DFT results

Q: What does PET-OMat-S (machine-learned potential) give for AsMg$_6$P$_2$Sb (C2/m) (remark: doubtful: the cell and its end members may not have kept one structure)?
A: The mixing energy relative to Mg$_6$P$_3$As and Mg$_6$Sb$_3$As in the R-3m structure is -0.130 meV atom⁻¹.